Calculated properties

LiVO₃ (C2/c); r2SCAN meta-GGA; formation energy: -2.53 eV/atom
Na₂₄AuV₇Cl₄₈ (C2/m); HSE06 hybrid DFT; formation energy: -1.78 eV/atom
SrCaI4 (P212121), (110) surface; r²SCAN+rVV10; surface energy: 0.30 J/m2
LaIr (I4₁md); r2SCAN meta-GGA; volume: 25.3 Å³/atom
CuNi(CN)₄ (Cmcm); r²SCAN+rVV10; largest atomic moment: 0.70 μB; magnetisation: 0.00 T; lead of parallel spins over the best other order: -1 meV per magnetic atom
Cu₇Sn₆Bi₂ (P3̄m1); r2SCAN meta-GGA; bulk modulus: 71 GPa
Ba3Bi2O6 (I4/mmm); r2SCAN meta-GGA; density: 7.23 g/cm³; energy above competing phases: 42 meV/atom; cohesive energy: 4.70 eV/atom
AgCO₃(010) slab (Cmcm); r2SCAN meta-GGA; surface energy: 0.15 J/m2
WMo₂Fe₃Ge₃ (P3m1); r2SCAN meta-GGA; magnetic moment: 0.00 μB/atom
SnGeTeS(101̄4) slab (R3m); r2SCAN meta-GGA; surface energy: 0.16 J/m2
Cs₂BeI₄(001) slab (Pnma); band alignment in G0W0 (on r²SCAN's bands); ionisation energy by G0W0 at the most stable face: 7.25 eV; electron affinity by G0W0 at the most stable face: 0.92 eV
SrZrRu₃Sn₂ (P4/nmm); r²SCAN+rVV10; formation energy: -0.49 eV/atom
Mn₂TiO₅ (P1̄); HSE06 hybrid DFT; calculated least direct gap: 2.75 eV; density: 4.63 g/cm³; energy above competing phases: 21 meV/atom
Hg2TeS (R3m), (11-20) surface; RPBE (remark: relaxed again to a volume 11% larger than its try's); adsorption energy of H by RPBE: 0.28 eV
Ba₆Bi₆ICl₂₉ (C2); HSEsol; volume: 36.9 Å³/atom
Ba₃Fe₂O₇ (I4/mmm); r²SCAN+U (remark: the magnetic order is undecided); magnetic moment: 0.67 μB/atom